Sr$_{2}$Ni$_{2}$GaGe in P4mm by HSE → volume per atom 22.9 Å^3/atom
CdZn$_{2}$S$_{3}$ in I$\bar{4}$m2, biaxial ε$_{∥}$ = +1.5%, (001) plane by LDA → electron effective mass m* 0.14 m₀
ScPdAg in Fmm2 by HSE → volume per atom 17.9 Å^3/atom
YCdInO4 in R3m by GGA-PBEsol → volume per atom 15.0 Å^3/atom
TiMoS$_{4}$ in R3m, constrained to the ZrMoS$_{4}$ lattice by rVV10 → density of states within about 0.2 eV of the Fermi energy 0.472 states/eV per atom
Ti$_{2}$PtAuIn$_{2}$ in P$\bar{6}$m2 by HSE → frequency of the lowest Γ-point optical mode (negative values denote imaginary frequencies) 55.41 cm⁻¹
La2P in I41/amd by MACE-MPA-0 (machine-learned potential) → E$_{f}$ -0.97 eV/atom
orthorhombic PdSi by HSE (remark: without LO-TO splitting) → highest Γ-point phonon frequency 391 cm⁻¹
Pt$_{3}$Au$_{2}$ in P$\bar{3}$m1 by GGA-PBEsol (remark: without LO-TO splitting) → highest Γ-point phonon frequency 167 cm⁻¹
TiNbZn$_{2}$ in P4/mmm, uniaxially strained by +1% along [100] by r²SCAN → cell length c 3.891 Å, mass per unit volume 7.264 g/cm^3, avg. NN distance r$_{NN}$ 2.779 Å, minimum distance from Ti to its nearest neighbors 2.779 Å, maximum distance from Ti to its first-shell neighbors 2.824 Å, mean transverse strain ε$_{trans}$ -0.334 %
ZnGeO3 in R-3, on the lattice of ZnSnO3 by HSE → calculated band gap 2.81 eV
BiSeO in I4/mmm by PET-OMAD-S (machine-learned potential) → volume per atom 20.3 Å^3/atom
Y2SiSe in I41/amd by GGA-PBEsol → C33 179.7 GPa, C44 30.80 GPa, VRH Poisson's ratio 0.240, polycrystalline longitudinal sound velocity 5.304 km s⁻¹, aggregate shear-wave velocity V$_{S}$ 3.102 km s⁻¹, Debye temperature (elastic) 357.1 K
half-Heusler HfRhAs by SCAN → E$_{f}$ -1.15 eV/atom
SrYGa$_{4}$ in I$\bar{4}$m2 by GGA-PBEsol → volume per atom 22.2 Å^3/atom
ordered Si$_{0.5}$Ge$_{0.5}$ in P6$_{3}$mc, (10$\bar{1}$0) biaxial strain, ε$_{∥}$ = +1%, ε$_{⊥}$ = 0 by GGA-PBEsol → frequency of the lowest Γ-point optical mode (negative values denote imaginary frequencies) 62.02 cm⁻¹
MgZrFe4 in F-43m by r²SCAN (remark: doubtful: the average over energy may be far from the value at the Fermi level itself, and can even change the other way) → density of states within about 0.2 eV of the Fermi energy 0.930 states/eV per atom
Li$_{2}$MgSiSe$_{3}$S in P1 by N12 → reciprocal of the direction-averaged inverse hole effective mass 1.136 m₀
tetragonal SiS$_{2}$ in I$\bar{4}$2d, biaxial ε$_{∥}$ = +1.6%, (001) plane by r²SCAN → strain perpendicular to the (001) plane -1.671 %
Rb$_{3}$Ag$_{3}$Sb$_{2}$ in R$\bar{3}$m by GGA-PBEsol → bulk modulus K 20 GPa
Si2CGe in P3m1, +2.4% biaxial strain in the (0001) plane, other dimensions held by GGA-PBEsol → density of states within about 0.2 eV of the Fermi energy 0.235 states/eV per atom, mean magnitude of the group velocity on the Fermi surface 4.682 10⁵ m/s, intraband plasma frequency ω$_{p}$ (isotropic average) 3.240 eV, intraband plasma energy for polarisation parallel to the basal plane 3.701 eV, intraband plasma energy for polarisation parallel to the c axis 2.024 eV, ρ$_{0λ}$ averaged over transport directions 24.86 10⁻¹⁶ Ω m²
In$_{2}$Al$_{2}$PSb$_{3}$ in P3m1, constrained to the In$_{2}$Al$_{2}$PAs$_{3}$ lattice by GGA-PBEsol → density of states within about 0.2 eV of the Fermi energy 0.143 states/eV per atom
In$_{4}$SbPBi$_{2}$ in I$\bar{4}$ by HSE → E$_{f}$ -0.15 eV/atom
RbCd$_{2}$BO$_{3}$Br$_{2}$ in R32 by r²SCAN → electron effective mass m* 0.48 m₀